Computed values

| Compound | Space group | experimental value | Theory | Computed energy band gap [eV] |
|---|---|---|---|---|
| vysotskite (PdS) | P42/m | band gap = 1.6 eV | HSEsol | 0.88 |